In the lab, the (211) surface of W (Im-3m) shows a work function of 4.5 eV ((211) face, photoelectric).
Task: estimate the DFT (PBEsol) result for the (211) facet of wolfram (W) (space group #229) (unreconstructed surface) (remark: not checked against measurements).
Answer: work function φ 4.42 eV